Calculated properties

Within r2SCAN+rVV10, a freestanding (-111)-oriented monoclinic HfO2 (P21/c) thin film with a thickness of 5 cation layers (44 Å² surface cell, 3 HCl added to each of the top and bottom faces) (remark: not checked against measurements) is found to have a surface stress along the 6.69 Å cell edge (tensile positive) of -2.82 N/m, a surface stress σ_s perpendicular to the 6.69 Å cell vector (negative if compressive) of -3.02 N/m and a shear surface stress along the 6.69 Å cell edge (absolute value) of 0.38 N/m.